BiMgCoO$_{5}$ in P2$_{1}$/c, no. 14 by r2SCAN+U → Co-site μ$_{spin}$ magnitude (incl. SOC) 2.88 μ_B
Ba$_{2}$SrBi$_{2}$ in P4/mbm, no. 127 by r2SCAN+rVV10 → V/N 41.6 Å³/atom